According to LAK on r2SCAN geometries, an In atom (bonded to 6 O; 3.76 Å from the defect) (the higher in coupling of 2 such) at an O vacancy holding one H (charge +1; as H on metal; the missing O was bonded to 1 In and 3 Zn; nearest metals Zn at 1.9 Å, Zn at 2.3 Å, In at 2.6 Å, Zn at 2.9 Å and Ga at 3.2 Å) in a-InGaZnO4 (cooling rate 270 K/ps) (remark: such values missed their lab check, which had only other elements; a learned potential made the glass; includes a lasting rearrangement of the glass) has a quadrupole coupling C_Q of ¹¹⁵In of -97 MHz.